Computed values

At the r2SCAN+rVV10 level, Cs$_2$SiF$_6$ (Fm$\bar{3}$m, #225) shows a magnetic moment of 0.00 μB per atom. According to r2SCAN meta-GGA, Co2Cr3RhS8 (R-3m) has a density of 4.36 g/cm³, an energy above competing phases of 7 meV/atom and a cohesive energy of 4.35 eV/atom. According to r2SCAN meta-GGA, AgRhTiS$_4$ (Imma, #74) has a calculated least direct gap of 0.23 eV. At the r2SCAN meta-GGA level, BaSc$_2$OF$_6$ (Amm2, #38) shows a bulk modulus of 84 GPa.